First-principles data

[r²SCAN+D4] Te2O3F2 (P-1, No. 2): volume = 14.4 Å^3/atom
[HSE06 hybrid DFT] Y2O2(CN2) (P-3m1): calculated band gap E_g = 5.20 eV
[r2SCAN meta-GGA] BeOs3 (P6_3/mmc, No. 194): volume = 13.0 Å^3/atom
[anisotropic Eliashberg theory in PBEsol] AgPd2H2 (I4/mmm, No. 139): critical temperature within the anisotropic Migdal–Eliashberg formalism = 6.5 K
[r²SCAN with the coupling to phonons] CrB-type SrSi: r2SCAN Sommerfeld coefficient = 1.53 mJ/(mol K²)
[DFT (PBEsol)] GeAsH (P3m1, No. 156): calculated minimum direct band gap = 1.56 eV
[r2SCAN meta-GGA] BiSm3O7 (Amm2, No. 38) (remark: 4f moments left out): total magnetic moment per atom = 0.00 μ_B/atom
[DD-r²SCANH with spin-orbit coupling] B8 BaO: calculated band gap E_g = 4.66 eV; vs lab value: BaO (Fm-3m): band gap = 4.2 eV (single crystal)
[r2SCAN meta-GGA] Co2SrLi3P3 (P4mm, No. 99): crystal density = 3.91 g/cm^3, atomization energy per atom = 3.64 eV per atom, density of states at the Fermi energy = 0.233 per eV per atom
[r²SCAN, of the electrons alone, at long wavelengths] bismuthinite (Bi2S3) (Pnma): optical birefringence = 0.527, index of refraction (n) = 3.447
[DFT (PBEsol)] Pd2Li7 (P-3m1, No. 164): bulk resistivity at room temperature = 13.6 μΩ·cm
[PBEsol with the coupling to phonons] MoBeB (P-6m2): linear specific heat coefficient = 2.81 mJ/(mol K²)
[r2SCAN meta-GGA] Li8NS (Pm-3m, No. 221) (remark: the magnetic order is undecided): total magnetic moment per atom = 0.19 μ_B/atom
[r²SCAN+U] Li2VO3 (C2/c): volume = 10.0 Å^3/atom
[r2SCAN meta-GGA] Pb2GeS4 (C2/c): total magnetic moment per atom = 0.00 μ_B/atom
[DFT (PBEsol)] MgY3N (Pm-3m, No. 221): logarithmically averaged phonon energy ħω_log = 13.6 meV, λ⟨ω²⟩ = 123 meV²
[r2SCAN meta-GGA] W2TaKO9 (Cm, No. 8): crystal density = 6.50 g/cm^3, energy relative to the most stable decomposition products = -2 meV atom⁻¹, atomization energy per atom = 6.44 eV per atom
[r2SCAN meta-GGA] Al3GaO6 (R3, No. 146): r2SCAN electronic dielectric constant = 3.28
[r2SCAN meta-GGA] Mn2ON (P4/mmm, No. 123): calculated band gap E_g = 0.00 eV
[r²SCAN+rVV10] PtAg2Cl6 (P-31m, No. 162): crystal density = 5.28 g/cm^3, atomization energy per atom = 2.94 eV per atom
[r²SCAN+rVV10, from the optical spectrum] BiSrI (I4/mmm, No. 139): plasma frequency of the Drude term = 4.18 eV
[r2SCAN meta-GGA] Hg4Ca3Ba (P4/mmm, No. 123): total magnetic moment per atom = 0.00 μ_B/atom
[HSE06 hybrid DFT] Li2Mg2O3 (P-3m1): calculated minimum direct band gap = 6.11 eV, crystal density = 3.00 g/cm^3, energy relative to the most stable decomposition products = 192 meV atom⁻¹
[r²SCAN+rVV10] PdNb4 (Fmmm, No. 69): calculated band gap E_g = 0.00 eV